DFT results

Compound	Space group	Theory	Result
Pd6Au2Si	Amm2	r2SCAN	N_4d(EF) of Pd in states/(eV·Pd atom) 0.32; N_5d(EF) of Au in states/(eV·Au atom) 0.12; N_3p(EF) of Si in states/(eV·Si atom) 0.24
Ta4InC2As	P-6m2	r2SCAN	EFG Vzz (In) -20.9 ×10²¹ V/m²; (Vxx − Vyy)/Vzz at the In site 0.00; absolute value of eQV_zz/h at the indium nucleus 389 MHz; highest-frequency In NQR line 64.9 MHz; EFG Vzz (C) 0.16 ×10²¹ V/m²; (Vxx − Vyy)/Vzz at the C site 0.00